NaMgGa8 in C2/m; PET-MAD-S 1.6 (machine-learned potential) (remark: without LO-TO splitting); highest optical phonon frequency at Γ: 254 cm-1
ordered Na0.5Li0.5Cl0.5I0.5 in R3m, at p = 0.5 GPa; PBE; lattice parameter along the a axis: 4.126 Å; lattice constant c: 20.28 Å; mass per unit volume: 3.204 g/cm³; nearest-neighbor distance averaged over all atoms: 2.831 Å; shortest Cl–neighbor distance in the first coordination shell: 2.794 Å; longest Cl bond length in the first coordination shell: 2.830 Å